Computed values

| formula | case | method | remark | result |
|---|---|---|---|---|
| Li in an interfacial interstitial site of the GaAs/Ge(110) heterostructure | 1.46×10¹⁴ per cm² | r²SCAN | - | E_seg (from bulk Ge) -0.02 eV; segregation energy E_seg from the GaAs interior -0.08 eV; relative solute energy in bulk GaAs (solute in bulk Ge taken as zero) 0.06 eV |
| arsenic substituting for germanium at the Al(001)/Ge(001) interface | 1.55×10¹⁴ per cm² | HSE | the reference site may not be converged; an idealized interface; the same calculation in r2SCAN failed its lab check | E_seg (from bulk Ge) -0.91 eV |
| Ga in place of Ge or Si at the interface of PtSi(110) on Si0.5Ge0.5(111) | 1.25×10¹⁴ per cm² | HSE | an idealized interface; the same calculation in r2SCAN failed its lab check | segregation energy E_seg from the Si0.5Ge0.5 interior -1.04 eV; segregation energy E_seg from the PtSi interior 0.07 eV; solute energy within PtSi referenced to that within Si0.5Ge0.5 -1.11 eV |
| Ga substituting for Si at the type-B NiSi2(111)/Si(111) interface | 1.95×10¹⁴ per cm² | r²SCAN | an idealized interface; this method failed its lab check | E_seg (from bulk Si) -0.61 eV; segregation energy E_seg from the NiSi2 interior 0.48 eV; relative solute energy in bulk NiSi2 (solute in bulk Si taken as zero) -1.09 eV; dopant-induced shift of the electron Schottky barrier 0.04 eV |